DFT results

When diffusion of interstitial Cl in Ta (space group Im-3m, no. 229) (Cl2 pressure of 1 bar, dilute limit assumed, compound phases excluded) is calculated with PBEsol + harmonic transition-state theory on rescaled r2SCAN geometries and vibrations (remark: not checked against measurements), the log10 of the permeability in atoms/(m s) (100 °C) is -19.2, the log10 of the permeability in atoms/(m s) (400 °C) is -2.9 and the log10 of the permeability in atoms/(m s) (800 °C) is 4.8.